Crystal	Theory	Result
Si migration along Si³⁺–O–C (C replacing Si⁴⁺) at the Si(110)/SiO2 interface under +4.0% strain (model D, crossing 32, ∠Si–O–Si = 178°)	HSE	form. energy w.r.t. the atom in c-Si 2.48 eV; reaction energy of the hop -1.67 eV
Sb hop in model C, entry 30 (thick Si(001)/SiO2 interface, path Si(0)-Si(+2)-O, r(Si-Si) = 2.33 Å, θ(Si-O-Si) = 141°)	r2SCAN (VASP, on a learned potential's structure, mesh: 4, spin orbit: False)	form. energy w.r.t. the atom in c-Si 3.53 eV
C hopping along Si⁰-Si³⁺-O at a Si(110)/SiO2 interface, model G (entry 17: Si-Si 2.33 Å, Si-O-Si 136°)	HSE06 (VASP, on relaxed structures, hybrid on mesh: True)	form. energy w.r.t. the atom in c-Si 0.65 eV
H hopping along P(for O)-Si⁴⁺-CH2(for O) in amorphous SiO2, model A (around 60: Si-O-Si 133° and 140°)	HSE	form. energy w.r.t. the atom in c-Si -3.06 eV
Ge jump along the O-Si⁴⁺-O unit around site 12 (Si-O-Si bond angles of 128° and 127°) in model D of the Si(110)-SiO2 interface	HSE06 (VASP, on relaxed structures, arrangements: 3)	form. energy w.r.t. the atom in c-Si 3.88 eV
Be hopping along O-Ge(for Si⁴⁺)-O in amorphous SiO2, model E (around 110: Si-O-Si 143° and 160°) at -3.0% strain	HSE	form. energy w.r.t. the atom in c-Si -4.73 eV
Si diffusion step along Si⁰–Si²⁺–O in SiO2/Si(110) interface model H (entry 9, d(Si–Si) = 2.36 Å, ∠Si–O–Si = 122°)	HSE06 (VASP, on a learned potential's structure, mesh: 2)	form. energy w.r.t. the atom in c-Si 2.78 eV
B hopping along Si⁰-Si²⁺-O at a Si(001)/SiO2 interface, model A (entry 20: Si-Si 2.36 Å, Si-O-Si 139°)	HSE06 (CP2K, on relaxed structures)	form. energy w.r.t. the atom in c-Si 2.35 eV
sulfur migration pathway from O via Si⁴⁺ to O-site S around site 79 in amorphous SiO2 (model A, Si–O–Si angles of 137° and 138°)	r2SCAN (VASP, on a learned potential's structure, mesh: 2)	form. energy w.r.t. the atom in c-Si 1.12 eV
Ga migration path Si(0)-Si(+2)-O at the SiO2-on-Si(110) interface (model A, entry 40, Si-Si spacing 2.33 Å, Si-O-Si angle 145 deg)	HSE	form. energy w.r.t. the atom in c-Si 2.34 eV; reaction energy of the hop -0.610 eV; activation energy for migration 0.2 eV
O making the Si(0)-Si(+3)-O diffusion jump at the (111)-oriented Si/SiO2 boundary (structural model E, entry no. 50, 2.34 Å Si-Si bond, 136° Si-O-Si angle)	r2SCAN (VASP, on a learned potential's structure, repeats: 2x2x1)	form. energy w.r.t. the atom in c-Si -0.93 eV